At the scalar-relativistic ωB97M-V level, a neutral Au atom interacting with a neutral Tl atom in vacuum (CM-frame energies, classical scattering off the repulsive wall of the lowest electronic state found) (remark: not checked against measurements) shows a MTCS at 100 eV of 6.21 Å², a MTCS at 300 eV of 4.12 Å², a MTCS at 1000 eV of 2.42 Å² and a MTCS at 3000 eV of 1.39 Å².

According to scalar-relativistic Hartree-Fock, an isolated pair of neutral Tc and Pb atoms (lowest electronic state found, classical scattering by the repulsive part of the potential, by centre-of-mass energy) (remark: not checked against measurements) has a MTCS at 100 eV of 5.92 Å², a MTCS at 300 eV of 3.72 Å², a MTCS at 1000 eV of 2.11 Å² and a MTCS at 3000 eV of 1.18 Å².

According to scalar-relativistic Hartree-Fock, an isolated pair of neutral B and Xe atoms (lowest electronic state found, classical scattering by the repulsive part of the potential, by centre-of-mass energy) (remark: not checked against measurements) has a MTCS at 100 eV of 3.15 Å², a MTCS at 300 eV of 1.66 Å², a MTCS at 1000 eV of 0.742 Å² and a MTCS at 3000 eV of 0.307 Å².

At the scalar-relativistic PBE0 level, a neutral Sb atom interacting with a neutral Tl atom in vacuum (CM-frame energies, classical scattering off the repulsive wall of the lowest electronic state found) (remark: not checked against measurements) shows a MTCS at 100 eV of 5.87 Å², a MTCS at 300 eV of 3.92 Å², a MTCS at 1000 eV of 2.29 Å² and a MTCS at 3000 eV of 1.28 Å².

At the scalar-relativistic ωB97M-V level, a neutral Sc atom interacting with a neutral Rb atom in vacuum (CM-frame energies, classical scattering off the repulsive wall of the lowest electronic state found) (remark: not checked against measurements) shows a MTCS at 100 eV of 4.39 Å², a MTCS at 300 eV of 2.55 Å², a MTCS at 1000 eV of 1.26 Å² and a MTCS at 3000 eV of 0.606 Å².

According to scalar-relativistic r2SCAN, an isolated pair of neutral Br and Xe atoms (lowest electronic state found, classical scattering by the repulsive part of the potential, by centre-of-mass energy) (remark: not checked against measurements) has a MTCS at 100 eV of 5.60 Å², a MTCS at 300 eV of 3.39 Å², a MTCS at 1000 eV of 1.83 Å² and a MTCS at 3000 eV of 0.952 Å².

At the scalar-relativistic LDA level, a neutral Re atom interacting with a neutral Pb atom in vacuum (CM-frame energies, classical scattering off the repulsive wall of the lowest electronic state found) (remark: not checked against measurements) shows a MTCS at 100 eV of 5.94 Å², a MTCS at 300 eV of 3.92 Å², a MTCS at 1000 eV of 2.31 Å² and a MTCS at 3000 eV of 1.35 Å².

According to scalar-relativistic LDA, a neutral B atom interacting with a neutral As atom in vacuum (CM-frame energies, classical scattering off the repulsive wall of the lowest electronic state found) (remark: not checked against measurements) has a MTCS at 100 eV of 2.08 Å², a MTCS at 300 eV of 1.12 Å², a MTCS at 1000 eV of 0.514 Å² and a MTCS at 3000 eV of 0.206 Å².

At the scalar-relativistic MP2 level, a neutral Cr atom interacting with a neutral Se atom in vacuum (CM-frame energies, classical scattering off the repulsive wall of the lowest electronic state found) (remark: not checked against measurements) shows a MTCS at 100 eV of 3.79 Å², a MTCS at 300 eV of 2.34 Å² and a MTCS at 1000 eV of 1.20 Å².

According to scalar-relativistic MP2, a neutral Sn atom interacting with a neutral Hg atom in vacuum (CM-frame energies, classical scattering off the repulsive wall of the lowest electronic state found) (remark: not checked against measurements) has a MTCS at 100 eV of 5.85 Å² and a MTCS at 300 eV of 3.88 Å².

According to scalar-relativistic LDA, a neutral Kr atom interacting with a neutral Bi atom in vacuum (CM-frame energies, classical scattering off the repulsive wall of the lowest electronic state found) (remark: not checked against measurements) has a MTCS at 100 eV of 5.70 Å², a MTCS at 300 eV of 3.57 Å², a MTCS at 1000 eV of 2.01 Å² and a MTCS at 3000 eV of 1.09 Å².

At the scalar-relativistic LDA level, the Ga–Ga pair (neutral atoms, isolated) (CM-frame energies, classical scattering off the repulsive wall of the lowest electronic state found) (remark: not checked against measurements) shows a MTCS at 100 eV of 3.62 Å², a MTCS at 300 eV of 2.32 Å², a MTCS at 1000 eV of 1.27 Å² and a MTCS at 3000 eV of 0.644 Å².